{"formula": "S occupying Si sites at the (011) twin plane in C54 TiSi2", "case": "0.88 solute atoms per nm², with a the shortest axis and c the longest", "xc": "RPBE", "remark": "not checked against measurements; the solute's site lies off the boundary plane", "segregation energy from the same sort of site in bulk TiSi2 (negative if bound) (most stable site) [eV]": 0.04}